Computed values

Al$_3$BP$_4$(0 1 0) (Cm), 5.6 Å thick by PBE+D3(BJ) (remark: doubtful: it includes the strain energy of another functional's geometry) => surface energy σ 1.1 J/m2
wurtzite InSb(10-10), 4.1 Å thick by SevenNet-l3i5 (machine-learned potential) => surface energy σ 0.3 J/m2
Ni(1 1 1), 6.0 Å thick by EAM (force field) => surface energy σ 1.4 J/m2; vs lab value: Ni (Fm-3m): mean surface energy = 2.28 J/m² (crystal-vapor)
MoHfN$_2$(11-20) (P-6m2), 8.9 Å thick by DFT-r2SCAN => surface energy σ 1.6 J/m2
CdCs$_2$F$_4$(0 0 1) (I4/mmm), 22.3 Å thick by DFT-PBE => surface energy σ 0.1 J/m2
Al$_4$Ti(1 1 0) (C2/m), 9.0 Å thick by DFT (LDA) => surface energy σ 1.5 J/m2
Cd$_3$SeS$_2$(1 0 0) (Imm2), 4.2 Å thick by PET-OMat-S (machine-learned potential) => surface energy σ 0.3 J/m2
E-phase NiTiSi(1 0 0), 12.3 Å thick by DFT-PBE => surface energy σ 2.7 J/m2
Zn$_2$SiO$_4$(1 1 0) (I-42d), 9.9 Å thick by DFT-PBE (remark: doubtful: it includes the strain energy of another functional's geometry) => surface energy σ 0.9 J/m2
Au(0 0 1), 8.2 Å thick by DFT-PBEsol => surface energy σ 1.2 J/m2; vs lab value: Au (fcc, Fm-3m): mean surface energy = 1.4 J/m²
CrMn3Te4 (P-3m1), (10-10) surface, 3.6 Å film by DFT-PBEsol (remark: not the ground state; doubtful) => surface energy σ 0.6 J/m2
NiFe$_5$(0 1 0) (Cmmm), 18.1 Å thick by SevenNet-l3i5 (machine-learned potential) => surface energy σ 1.8 J/m2
MgFeO2 (R-3m), (11-20) surface, 7.4 Å film by DFT-PBEsol => surface energy σ 1.7 J/m2
ordered InP$_{0.6}$As$_{0.4}$(11-20) (R3m), 8.6 Å thick by PBEsol+D3(BJ) (remark: doubtful: it includes the strain energy of another functional's geometry) => surface energy σ 0.9 J/m2
IrO2 (P42/mnm), (110) surface, 12.8 Å film by RPBE (remark: doubtful: it includes the strain energy of another functional's geometry) => surface energy σ 1.3 J/m2
RuCo(11-20) (R-3m), 5.2 Å thick by DFT-r2SCAN (remark: doubtful: it includes the strain energy of another functional's geometry) => surface energy σ 2.6 J/m2